We ran r2SCAN with a full core hole on an O atom (neighbours Ga at 1.82 Å (which has 4 O), Ga at 1.84 Å (4 O), Zn at 2.05 Å (6 O); 2.88 Å from the defect) at an O vacancy (charge 0; the missing O was bonded to 2 Ga and 1 Zn; nearest metals Ga at 1.1 Å, Zn at 2.1 Å, Ga at 2.8 Å, Ga at 3.0 Å and Ga at 3.2 Å) in amorphous form of InGaZnO4 (1 eV broadening applied, energy calibrant: measured ZnO peak) (remark: such values missed their lab check; a learned potential made the glass) and found that its onset of the O K-edge absorption (where the cross-section reaches 0.25 Mb) is 532.28 eV, its centroid of the O K-edge absorption (over 528 to 548 eV) is 538.73 eV, its peak energy of the O K-edge absorption (1st of 4 peaks) is 533.8 eV, its peak energy of the O K-edge absorption (2nd of 4 peaks) is 535.7 eV, its peak energy of the O K-edge absorption (3rd of 4 peaks) is 537.0 eV and its peak energy of the O K-edge absorption (4th of 4 peaks) is 540.5 eV.